{"formula": "trigonal ZrSnS4", "sg": "No. 164", "case": "SL with (m, n) = (1, 1)", "xc": "PET-OMat-S+D3(BJ) (machine-learned potential)", "mean κ_lat (T = 300 K) [W m-1 K-1]": 9.080, "lattice thermal conductivity perpendicular to the c axis at 300 K [W m-1 K-1]": 12.86, "lattice thermal conductivity κL along c at 300 K [W m-1 K-1]": 1.518, "κl,avg (300 K, no isotope scattering) [W m-1 K-1]": 9.297}